Calculated properties

Li<sub>5</sub>Cd<sub>4</sub>In<sub>2</sub>VS<sub>12</sub> (P-4) / r²SCAN / density: 3.46 g/cm³ / cohesive energy: 3.41 eV/atom